{"formula": "barium hexafluorostannate (BaSnF6)", "sg": "Fm-3m", "case": "(001) surface plane, 13.6 Å thick film", "xc": "TASK", "valence band maximum below the vacuum level [eV]": 9.21}
{"formula": "AgIrTe2", "sg": "R-3m", "xc": "r²SCAN", "cell volume per atom [Å³/atom]": 27.7}
{"formula": "(010)-oriented V2Ti2O7 surface", "sg": "P-1", "case": "15.0 Å thick film", "xc": "GGA-PBEsol", "magnetic moment [μB per atom]": 0.36}
{"formula": "K2PdF3Br", "sg": "Amm2", "xc": "HSE", "formation enthalpy [eV per atom]": -2.08}